Calculated properties

| compound | space group | case | method | remark | result |
|---|---|---|---|---|---|
| polar Pca2₁ ZrO2 containing Ba on 3.12% of cation sites together with compensating O-site vacancies on 1.56% of O sites | - | Zr31BaO63 SQS (one configuration), (111) film strained biaxially by +3%, collective polarization reversal, anions crossing the cation planes, Pbcm-mediated | r2SCAN+rVV10 | - | volume per cation site (at the transition state) 34.85 Å³; calculated band gap (at the transition state) 3.9 eV |
| formation of [Co(NH3)5(H2O)]³⁺ from [Co(NH3)4(H2O)2]³⁺ and NH3 in water with loss of H2O | - | - | PBE0-D3(BJ)/SMD//B3LYP-D4 with 12 explicit outer waters | the same calculation in ωB97M-V/SMD missed its lab check; the method's mean absolute error on like measurements is 2.2 log units | log10 of the binding constant at 25 °C 4.8 |
| α-cristobalite SiO2(101) with a surface Si-H density of 4.9 nm⁻² | - | reaction SiMe3(NMe2) → SiMe3* + NMe2* (opening one of the surface's Si-O bonds; SiMe3(NMe2) = (dimethylamino)trimethylsilane), supercell area 1.63 nm², p_gas = 10 Pa | transition-state theory on ωB97M-V//r2SCAN+rVV10 | r2SCAN+rVV10 missed its lab check on sticking probabilities; the product can fall back, so it assumes a further step that takes 1 s; with estimated vibrations | log10 of the net rate per site in s⁻¹, ignoring competing reactions (150 °C) -25.4; log10 of the net rate per site in s⁻¹, ignoring competing reactions (250 °C) -23.6; log10 of the net rate per site in s⁻¹, ignoring competing reactions (350 °C) -22.3; log10 of the net rate per site in s⁻¹, ignoring competing reactions (450 °C) -21.4 |
| gaseous Fe(thd)3 | - | thd: 2,2,6,6-tetramethyl-3,5-heptanedionato | ωB97M-V//PBE0-D3(BJ) | a ground state's spin is unsure | ground-state spin multiplicity 6 |
| an O vacancy near the interface of amorphous Al2O3 on amorphous In3GaZn2O8 | - | 0.4 Å into the amorphous In3GaZn2O8 from interface 1, total charge +1, reaction: H in the O vacancy → the vacancy + H on a nearby anion | r²SCAN | one path at one site in one model; only H's modes are counted; not checked against measurements | zero-point correction to the forward barrier (with hydrogen) -0.073 eV; zero-point correction to the forward barrier (with deuterium) -0.052 eV; zero-point correction to the reverse barrier (with hydrogen) -0.181 eV; zero-point correction to the reverse barrier (with deuterium) -0.128 eV; zero-point correction to the reaction energy (with hydrogen) 0.107 eV; zero-point correction to the reaction energy (with deuterium) 0.076 eV |
| titanium | No. 194 | nitrogen hopping between interstitial positions, N at the maximum of the energy profile for [001] diffusion, neighboring 5 Ti | r²SCAN | rough, from a coarse k-mesh | relaxation volume 7.6 Å³ |
| W at an Ta site in a-Cu50Ta50 | - | site-averaged | r²SCAN | a learned potential made the glass | Bader charge of W -0.38 e; Bader volume of W 18.5 Å³; magnetic moment of W 0.0 μB; distance from W to its nearest atom 2.53 Å |
| InGaZnO4 (amorphous, low density, 5.24 g/cm³) | - | O atom (bonded to 2 In, 1 Ga and 1 Zn at 1.90 to 2.35 Å), defect-free, melt-quenched sample 7 | LAK on r2SCAN geometries | such values missed their lab check; a learned potential made the glass | quadrupole coupling C_Q of ¹⁷O 4.49 MHz |
| H/Si(100)-(2×1) at 1 ML coverage (one H on each dimerized Si) | - | band of the Si-H stretch of SiH bonded to three Si (2 modes per cell) at the reacting site after the step Si-H* + Si(nPr)Cl3 → Si-Si(nPr)Cl2* + HCl, 1.2 nm² per periodic cell | rev-vdW-DF2 | the product may have lower forms | mean length of the stretching bonds 1.502 Å |
| W2OsB2 (tungsten osmium boride) | No. 58 | after r2SCAN structural relaxation, unit cell with c < a < b | PBEsol + Boltzmann transport with a constant relaxation time | the same calculation in r2SCAN missed its lab check on Hall coefficients for a constant mean free path; the mean Hall coefficient's sign depends on the scattering that is assumed | ordinary weak-field Hall coefficient at 295 K (negative if electron-like) (field along a) -0.484 ×10⁻¹⁰ m³/C; ordinary weak-field Hall coefficient at 295 K (negative if electron-like) (field along b) -0.539 ×10⁻¹⁰ m³/C; ordinary weak-field Hall coefficient at 295 K (negative if electron-like) (field along c) -0.286 ×10⁻¹⁰ m³/C; ordinary weak-field Hall coefficient at 295 K (negative if electron-like) (averaged over directions) -0.436 ×10⁻¹⁰ m³/C |
| Si(CH3)2(a) → SiCH3(a) + CH3(a) on the ruthenium (0001) surface | - | - | rev-vdW-DF2 | this method missed its lab check | activation barrier from the adsorbed reactant 0.18 eV |
| surface-hydroxylated m-HfO2(-111) (2.3 OH_t and 2.3 OH_br per nm²) | - | C atom (bonded to 2 H, C and Al, and to Hf of the surface) of intact adsorbed AlEt3, at a coverage of 0.76/nm² | PBEsol ΔSCF on r2SCAN+rVV10 geometries | not checked against measurements; a bond of the surface opens | core-level C 1s binding-energy shift (relative to C bonded to 2 H, C and Al in gaseous AlEt3) -0.72 eV |